cubic BAs (F-43m), Sb on B's site, charge +2
functional: DFT (PBEsol)
remark: from a small supercell, whose images affect the defect strongly
d_Sb–As (4 nearest As): 2.46 Å
Sb–As bond-stretching force constant (4 nearest As neighbours): 12.7 eV/Å²

cubic GaAs, Sb_{Ga} center, charge state +2
functional: DFT (PBEsol)
remark: from a small supercell, whose images affect the defect strongly
d_Sb–As (4 nearest As): 2.62 Å
Sb–As bond-stretching force constant (4 nearest As neighbours): 6.0 eV/Å²

zinc-blende AlAs, Sb_{Al} center, charge state +2
functional: DFT (PBEsol)
remark: from a small supercell, whose images affect the defect strongly
d_Sb–As (4 nearest As): 2.62 Å
Sb–As bond-stretching force constant (4 nearest As neighbours): 5.9 eV/Å²